First-principles data

Q: What does PET-OMat-S (machine-learned potential) give for In₃GaAs₂Sb₂ (space group R3m, #160)?
A: The C44 is 19.90 GPa.

Task: estimate the GFN1-xTB (tight binding) result for rhombohedral graphite (C) (space group R-3m).
Answer: C44 1.07 GPa